First-principles data

| compound | symmetry | system | functional | remark | result |
|---|---|---|---|---|---|
| alpha-cristobalite SiO2 (101) surface carrying 4.9 × 10¹⁴ single silanols/cm² | - | band of the O-H stretch of OH bonded to Si (3 modes per cell) at the reacting site before the step O-H* + HfBr4 → O-HfBr3* + HBr, lateral cell size 1.6 nm² | rev-vdW-DF2 | not checked against measurements | infrared intensity (per cell, field normal to the surface) 8.3 km/mol |
| amorphous TiO2 surface with an OH density of 4.1 nm⁻² | - | MoO2Cl2 adsorbed on a full inhibitor layer of butylphosphonic acid (bound by BuPO3H2 + OH* → PC4H10O3* + H2O; 3.4 per nm²), lateral cell area: 1.46 nm² | rev-vdW-DF2//r²SCAN+rVV10 | not checked against measurements; one patch of a glass that a learned potential made | molecular adsorption energy (negative if bound) -0.52 eV |
| fluorinated w-ZnO(10-10) (11.9 F/nm²) | - | reaction Zn(HCOO)* + F* → Zn vacancy + ZnF(HCOO)(g) at a top Zn atom (originally bonded to 4 F and 1 O), lateral cell area of 1.34 nm² | r²SCAN+rVV10 | not checked against measurements; the surface is metastable, as it has a lower form | desorption energy of the etch product 2.86 eV |
| Si44N62H26 model of a-SiN:H with 20% hydrogen content | - | reaction Si-N + CH3OH → Si-OCH3 + H-N of one molecule with one Si-N bond, at one 1.79 Å bond picked for a low transition state, with the attacked Si bonded to 1 H and 3 N, and the leaving N to 1 H and 2 Si at angles of 119° and 126° to the bond, at the transition state | r²SCAN+rVV10 | the glass is a bond-switching model | Bader charge of the attacked Si 3.02 e; Bader charge of the leaving N -1.85 e; Bader charge of the molecule's O -1.32 e; Bader charge of the transferred H 0.62 e |
| SiCl3N(C(CH3)(NCH(CH3)2))(CH(CH3)2) surface species on (100)-oriented, Co/Si-terminated CoSi | - | - | detailed balance with unit sticking on r²SCAN+rVV10//rev-vdW-DF2 | the same calculation in rev-vdW-DF2 missed its lab check on binding energies; a lower, chelated state may have been missed; the slab's lower magnetic state isn't used | log10 of the desorption rate constant in s⁻¹ (200 °C) 6.9; log10 of the desorption rate constant in s⁻¹ (300 °C) 8.9; log10 of the desorption rate constant in s⁻¹ (400 °C) 10.3 |
| reaction cyclo[C(CH2CH3)CH2CH2CHCH]* → EtCpH* + H* on Ru(0001) | - | EtCpH: 1-ethylcyclopentadiene | optB88-vdW//rev-vdW-DF2 | not checked against measurements | reaction energy (each species adsorbed separately) -0.34 eV |
| indium substituting for hafnium near the interface of amorphous HfO2 on amorphous InGaZn4O7 | - | distance to interface 1 = 0.7 Å, in a-HfO2, O coordination number 5 | hybrid DFT (HSE06) | one site in one model | net spin moment (charge state +1) 0.00 μB; length of the In atom's shortest bond, to O (charge state +1) 2.025 Å; intrinsic atomic orbital (IAO) charge of the In atom (charge state +1) 1.14 e |
| neutral Ca atom interacting with a neutral Cs atom in vacuum | - | lowest-energy electronic state found | scalar-relativistic r²SCAN | - | highest occupied orbital energy (3.25 Å apart) -2.07 eV; highest occupied orbital energy (3.5 Å apart) -1.92 eV; highest occupied orbital energy (3.75 Å apart) -2.28 eV; highest occupied orbital energy (4 Å apart) -2.31 eV |
| protonolysis reaction WF6(g) + HCl(g) → WClF5(g) + HF(g) | - | - | transition-state theory with Eckart tunneling on PW6B95-D3(BJ)//ωB97X-D3(BJ) | the same calculation in ωB97M-V missed its lab check on rates; part of the path wasn't followed, so the barrier may be higher | log10 of the rate constant in cm³ molecule⁻¹ s⁻¹ (100 °C, high-pressure limit) -27.5; log10 of the rate constant in cm³ molecule⁻¹ s⁻¹ (200 °C, high-pressure limit) -24.3; log10 of the rate constant in cm³ molecule⁻¹ s⁻¹ (300 °C, high-pressure limit) -22.2; log10 of the rate constant in cm³ molecule⁻¹ s⁻¹ (400 °C, high-pressure limit) -20.8 |
| yttrium aluminum garnet (Y3Al5O12) | - | Ga replacing Y | DD-RSH-CAM | - | highest stable charge 3 e; lowest stable charge -2 e |
| GaN | - | Fe replacing Ga adjacent to Si replacing Ga, q = +1, point group C1 | PBEsol at r²SCAN's lattice | - | mean distance from Si to 4 N neighbours (for the defect's Si) 1.788 Å |
| zinc-blende-type ZnO alloyed with Na and Ga at cation fractions of 25% and 25%, respectively | - | cell and ions relaxed to zero stress, single Zn24Na12Ga12O48 SQS cell | HSE06 on r²SCAN+rVV10 geometries | this method missed its lab check | calculated band gap (counting any defect levels) 1.7 eV |
| 4H-SiC (space group P6₃mc) in which Ge replaces 2.08% of the Si atoms (1.0×10²¹ cm⁻³) | - | periodically repeated neutral dopants, h site coordinated by 4 C, r2SCAN lattice constants of the pristine host, site symmetry 3m, no SOC | HSE06 on r²SCAN geometries | this method missed its lab check; another form is close in energy, and other methods may prefer it | calculated change in the band gap on doping (between the host-like band edges) 0.012 eV |
| Ni3Al | Pm-3m, no. 221 | carbon trapped by the nickel vacancy, carbon with 5 Ni in its first coordination shell | DFT (r2SCAN) | run without spin, though r2SCAN would give the crystal moments; rough, from a coarse k-mesh | relaxation volume 3.2 Å³ |
| InAs (F-43m) with Si on 3.12% of the In sites (5.6×10²⁰ cm⁻³) | - | periodic array of neutral dopants, at the undoped r2SCAN+rVV10 lattice, no spin-orbit coupling | TASK on r²SCAN geometries | the same calculation in HSE06 missed its lab check; the sampled k-points may miss some valleys | optical effective mass of the electrons 0.272 m_e; unscreened plasma energy 1.68 eV |
| reaction Mo((CH3)3CN)2Cl2(g) + 9 H2O2(g) → Mo(s) + 2 CH3CN(g) + 4 CO(g) + 2 HCl(g) + 14 H2O(g) | - | - | optB88-vdW//rev-vdW-DF2 | this method missed its lab check, putting depositions too far uphill | electronic reaction energy -18.41 eV; reaction free energy with each gas at 1 bar (200 °C) -27.77 eV; reaction free energy with each gas at 1 bar (300 °C) -29.54 eV; reaction free energy with each gas at 1 bar (400 °C) -31.28 eV |
| a vacancy of O at the 180° domain wall on (100) in polar orthorhombic (Pca21) ZrO2 | - | with the tetragonal pattern kept and the polar layers in register, charge 0, defect at (0.25, 0.75, 0.25) of the non-polar parent's cell, 3-fold O site, one defect per 51 Å² of wall, wall moving with oxygen staying in its cation tetrahedron | r²SCAN+rVV10 | not checked against measurements; depends on the cell's width | barrier for the same area of wall without the defect 0.171 eV |
| free-standing (10-11) film of 6 cation layers cut from hexagonal (P-3m1) La2O3 | - | bare slab, Miller indices for a 3.9 × 3.9 × 6.1 Å cell | r²SCAN+rVV10 | this method missed its lab check | change from the bulk in the spacing between cation layers 1 and 2 (counted from the surface, mean of both faces) 1.1 %; change from the bulk in the spacing between cation layers 2 and 3 (counted from the surface, mean of both faces) -1.0 %; change from the bulk in the spacing between cation layers 3 and 4 (counted from the surface, mean of both faces) -1.6 % |
| amorphous HfO2 with 6.7 OH per nm² | - | reaction OH* + BuCCH → C6H9* + H2O (BuCCH = 1-hexyne), 1.19 nm² cell, gas at 10 Pa | transition-state theory on ωB97M-V//r²SCAN+rVV10 | r2SCAN+rVV10 missed its lab check on sticking probabilities; one patch of a glass that a learned potential made | Arrhenius activation energy of the reaction from the adsorbed state (250 °C) 1.05 eV; log10 of the rate constant of the reaction from the adsorbed state in s⁻¹ (250 °C) 2.2; log10 of the reverse rate constant in s⁻¹ (250 °C) 9.1; log10 of the reaction probability per collision (250 °C) -6.4 |
| a-BN (sp²) | - | one Ne atom, at the migration bottleneck of one glass model, inside a ring with 7 B and 7 N members, centred 1.63 Å from the nearest atom before gas insertion, tightest contact 2.33 Å from guest Ne to host N | PBE0-D3(BJ) on r²SCAN+rVV10 geometries | not checked against measurements; the glass is a bond-switching model; bonds of the glass change | barrier to permeation (highest point of the easiest path through the glass, relative to the free gas) 1.72 eV; barrier to diffusion (highest point of the easiest path through the glass, relative to the lowest site) 1.81 eV |
| fluorine-on-oxygen substitutional defect in InGaZnO4 (amorphous) | - | O site, original bond lengths 1.91 Å (Zn) and 2.09, 2.18, 2.27 Å (In) | hybrid DFT (HSE06) | a learned potential made the glass; not checked against measurements; one site in one model | reaction energy of filling the O vacancy (negative if favourable) (from ½F2, charge 0 when empty and +1 when filled, Fermi level at the conduction band minimum) -3.85 eV; reaction energy of filling the O vacancy (negative if favourable) (from ½F2, charge +2 when empty and +1 when filled, Fermi level at the conduction band minimum) -5.19 eV |
| solid Cu(C10H11O2)2 (C10H11O2 has SMILES CC(C)c1cccc([O-])c(=O)c1) | - | molecular crystal, space group P21/c, Z = 2 in the primitive cell | rev-vdW-DF2 | this method missed its lab check on differences between like compounds; this functional's sublimation energies depend on the pseudopotentials | static sublimation energy (no vibrations) 174.0 kJ/mol; sublimation enthalpy at 298 K (estimated as the static energy minus 2RT) 169.0 kJ/mol; energy to separate the crystal into unrelaxed molecules 178.1 kJ/mol; energy change of a free molecule on relaxing from its shape in the crystal -4.2 kJ/mol |
| a Si dangling bond (backed by two N and one O) near the interface of Si2N2O on Si(001) | - | 3.4 Å into the amorphous Si2N2O from interface 2, total charge 0, reaction: Si-H + H′2 → Si-H′ + HH′ | r²SCAN+rVV10 | one path at one site in one model; not checked against measurements | forward barrier 2.31 eV; reverse barrier 2.31 eV; reaction energy (final less initial state) 0.00 eV |
| freestanding Hf0.5Zr0.5O2 membrane with (-111) faces and 6 cation layers, derived from the monoclinic P21/c polymorph | - | Hf and Zr in alternate planes, bare, doped with 2 N for O and 1 O vacancy per 44 Å² cell, dopants in the outermost cation layer | LDA on r²SCAN+rVV10 geometries | not checked against measurements | solution energy (taking up NH3 and giving off H2O) 2.691 eV per N; change on doping in the vacuum-level step (face near the dopants minus far face) -0.84 eV |